Computed values

According to DFT (r2SCAN), CaMgZn (P4/nmm) has an ε1 at 633 nm of -16 and an ε2 at 633 nm of 10. According to DFT (r2SCAN), Hf2 Pt9 Sc1 (P4/mmm) has an ε1 at 633 nm of 19 and an ε2 at 633 nm of 39. At the DFT (r2SCAN) level, SrRuIn4 (Pmma) shows an ε1 at 633 nm of 4.7 and an ε2 at 633 nm of 26. According to DFT (r2SCAN), Ca1 Ni4 Sn2 Sr1 (P6̄m2) has an ε1 at 633 nm of -0.52 and an ε2 at 633 nm of 9.7. According to DFT (r2SCAN), Ag1 As2 Y1 (P4/nmm) has an ε1 at 633 nm of 4.5 and an ε2 at 633 nm of 13. According to DFT (r2SCAN), HfZr6Nb (Amm2) has an ε1 at 633 nm of -6.7 and an ε2 at 633 nm of 25. According to DFT (r2SCAN), LaHfZrIr2 (I-4m2) has an ε1 at 633 nm of -1.1 and an ε2 at 633 nm of 23. According to DFT (r2SCAN), Cu2 S3 Y1 (C2/m) has an ε1 at 633 nm of 5.7 and an ε2 at 633 nm of 1.1. At the DFT (r2SCAN) level, Bi2 Pd1 Pt2 (R3̄m) shows an ε1 at 633 nm of -13 and an ε2 at 633 nm of 19. According to DFT (r2SCAN), Ag1 Pd3 Sr2 (P6₃/mmc) has an ε1 at 633 nm of -1.2 and an ε2 at 633 nm of 17. According to DFT (r2SCAN), Ca2 Ga2 Rh5 Sn1 (P4/mbm) has an ε1 at 633 nm of -2.5 and an ε2 at 633 nm of 21. At the DFT (r2SCAN) level, Ga2 La2 Zn15 (R3̄m) shows an ε1 at 633 nm of -3.9 and an ε2 at 633 nm of 44. According to DFT (r2SCAN), In3 Mg4 Zn1 (P4/mmm) has an ε1 at 633 nm of -30 and an ε2 at 633 nm of 29. At the DFT (r2SCAN) level, O2 Sb1 Se2 Sr2 (C2/m) shows an ε1 at 633 nm of 8.5 and an ε2 at 633 nm of 2.0. According to DFT (r2SCAN), As1 O1 Y2 (Pmmn) has an ε1 at 633 nm of 6.4 and an ε2 at 633 nm of 3.9. According to DFT (r2SCAN), BaPdAg2 (Cmcm) has an ε1 at 633 nm of -3.2 and an ε2 at 633 nm of 10.